With transition-state theory on PBEsol with r²SCAN+rVV10's prefactor, we obtain for a single ruthenium adatom on Cu(111) whose surface layer is a quarter Ga (remark: not checked against measurements; the added element's arrangement is assumed) a site-to-site jump frequency per path along the easiest direction at 25 °C of 2.5e+10 s⁻¹ and a site-to-site jump frequency per path along the easiest direction at 100 °C of 6e+10 s⁻¹.
Calculations on an Co adatom on Co(0001) with transition-state theory on RPBE (remark: the same calculation in r2SCAN+rVV10 missed its lab check on barriers; only a scale, as the barrier is under 3 kT) yield a site-to-site jump frequency per path along the easiest direction at 250 °C of 1.5e+11 s⁻¹ and a site-to-site jump frequency per path along the easiest direction at 400 °C of 2.8e+11 s⁻¹.
Calculations on a single Cu adatom on one layer of pseudomorphic Ru on Mo(110) with transition-state theory on RPBE with r²SCAN+rVV10's prefactor (remark: not checked against measurements; the added element's arrangement is assumed) yield a site-to-site jump frequency per path along the easiest direction at 25 °C of 110000 s⁻¹, a site-to-site jump frequency per path along the easiest direction at 100 °C of 3.6e+06 s⁻¹, a site-to-site jump frequency per path along the easiest direction at 250 °C of 1.9e+08 s⁻¹ and a site-to-site jump frequency per path along the easiest direction at 400 °C of 1.8e+09 s⁻¹.
With transition-state theory on r²SCAN+rVV10, we obtain for isolated Ir(ads) on biaxially strained Ru(0001) (ε = −3%, compressive) (remark: not checked against measurements) a site-to-site jump frequency per path along the easiest direction at 25 °C of 470000 s⁻¹, a site-to-site jump frequency per path along the easiest direction at 100 °C of 1.1e+07 s⁻¹, a site-to-site jump frequency per path along the easiest direction at 250 °C of 3.6e+08 s⁻¹ and a site-to-site jump frequency per path along the easiest direction at 400 °C of 2.6e+09 s⁻¹.
With transition-state theory on PBEsol with r²SCAN+rVV10's prefactor, we obtain for a single W adatom on the Ir(100) surface (remark: the same calculation in r2SCAN+rVV10 missed its lab check on barriers) a site-to-site jump frequency per path along the easiest direction at 25 °C of 6.3e-17 s⁻¹, a site-to-site jump frequency per path along the easiest direction at 100 °C of 3.5e-11 s⁻¹, a site-to-site jump frequency per path along the easiest direction at 250 °C of 0.00012 s⁻¹ and a site-to-site jump frequency per path along the easiest direction at 400 °C of 0.52 s⁻¹.
With transition-state theory on PBEsol with r²SCAN+rVV10's prefactor, we obtain for an isolated Ir adatom on Ta(110) under 1.5% biaxial tensile strain (remark: not checked against measurements) a site-to-site jump frequency per path along the easiest direction at 25 °C of 0.012 s⁻¹, a site-to-site jump frequency per path along the easiest direction at 100 °C of 7.8 s⁻¹, a site-to-site jump frequency per path along the easiest direction at 250 °C of 12000 s⁻¹ and a site-to-site jump frequency per path along the easiest direction at 400 °C of 740000 s⁻¹.
With transition-state theory on PBEsol with r²SCAN+rVV10's prefactor, we obtain for a single Ru adatom on one layer of pseudomorphic Ag on W(110) (remark: not checked against measurements; the clean slab's structure differs between functionals; the added element's arrangement is assumed) a site-to-site jump frequency per path along the easiest direction at 25 °C of 880000 s⁻¹, a site-to-site jump frequency per path along the easiest direction at 100 °C of 1.7e+07 s⁻¹, a site-to-site jump frequency per path along the easiest direction at 250 °C of 5e+08 s⁻¹ and a site-to-site jump frequency per path along the easiest direction at 400 °C of 3.2e+09 s⁻¹.
With transition-state theory on rev-vdW-DF2 with r²SCAN+rVV10's prefactor, we obtain for the nickel adatom on graphene (remark: the same calculation in r2SCAN+rVV10 missed its lab check on barriers) a site-to-site jump frequency per path along the easiest direction at 25 °C of 2.2e+09 s⁻¹, a site-to-site jump frequency per path along the easiest direction at 100 °C of 9.9e+09 s⁻¹, a site-to-site jump frequency per path along the easiest direction at 250 °C of 5.5e+10 s⁻¹ and a site-to-site jump frequency per path along the easiest direction at 400 °C of 1.4e+11 s⁻¹.
With transition-state theory on r²SCAN+rVV10, we obtain for a single Ag adatom on uncoated AlN(10-10) (remark: this method missed its lab check on barriers) a site-to-site jump frequency per path along the easiest direction at 25 °C of 8.6e+07 s⁻¹, a site-to-site jump frequency per path along the easiest direction at 100 °C of 6.5e+08 s⁻¹, a site-to-site jump frequency per path along the easiest direction at 250 °C of 6.5e+09 s⁻¹ and a site-to-site jump frequency per path along the easiest direction at 400 °C of 2.3e+10 s⁻¹.
Calculations on a single Ru adatom on V(110) with transition-state theory on r²SCAN+rVV10 with PBEsol's prefactor (remark: this method missed its lab check on barriers; the slab's magnetism may be an artefact) yield a site-to-site jump frequency per path along the easiest direction at 25 °C of 2.4e+06 s⁻¹, a site-to-site jump frequency per path along the easiest direction at 100 °C of 3.5e+07 s⁻¹, a site-to-site jump frequency per path along the easiest direction at 250 °C of 7.7e+08 s⁻¹ and a site-to-site jump frequency per path along the easiest direction at 400 °C of 4.3e+09 s⁻¹.
With transition-state theory on r²SCAN+rVV10, we obtain for a single Au adatom on bare NiSi(010), in the setting Pnma, whose b is the shortest axis (remark: this method missed its lab check on barriers; the thin slab distorts; the surface is metastable, as it has a lower form) a site-to-site jump frequency per path along the easiest direction at 25 °C of 3.1e+09 s⁻¹, a site-to-site jump frequency per path along the easiest direction at 100 °C of 1.1e+10 s⁻¹ and a site-to-site jump frequency per path along the easiest direction at 250 °C of 4.6e+10 s⁻¹.
Calculations on a single Ru adatom on monolayer MoS2 under 1.5% of biaxial tension with transition-state theory on PBEsol with r²SCAN+rVV10's prefactor (remark: the same calculation in r2SCAN+rVV10 missed its lab check on barriers) yield a site-to-site jump frequency per path along the easiest direction at 25 °C of 0.00022 s⁻¹, a site-to-site jump frequency per path along the easiest direction at 100 °C of 0.43 s⁻¹, a site-to-site jump frequency per path along the easiest direction at 250 °C of 2500 s⁻¹ and a site-to-site jump frequency per path along the easiest direction at 400 °C of 300000 s⁻¹.
Calculations on an isolated Cu adatom on Rh(111) under 1.5% biaxial tensile strain with transition-state theory on RPBE with PBEsol's prefactor (remark: not checked against measurements) yield a site-to-site jump frequency per path along the easiest direction at 25 °C of 3.6e+10 s⁻¹ and a site-to-site jump frequency per path along the easiest direction at 100 °C of 8.1e+10 s⁻¹.
Calculations on a single Co adatom on monolayer MoTe2 with transition-state theory on HSE06//r²SCAN+rVV10 with r²SCAN+rVV10's prefactor (remark: the same calculation in r2SCAN+rVV10 missed its lab check on barriers; the adatom is metastable, as it's lower once it enters or rearranges the surface; assumes that the spin changes freely along the path) yield a site-to-site jump frequency per path along the easiest direction at 25 °C of 3.4e+11 s⁻¹ and a site-to-site jump frequency per path along the easiest direction at 100 °C of 7.3e+11 s⁻¹.